Calculated properties

Crystal & Method & Remark & Segregation energy from the energetically most favorable site in bulk tungsten (negative if exothermic) [eV] \\
\hline
diffusion of boron along the Σ5 (310)[001] symmetrical tilt grain boundary in body-centered cubic tungsten & DFT-r2SCAN & this method missed its lab check & -4.26 \\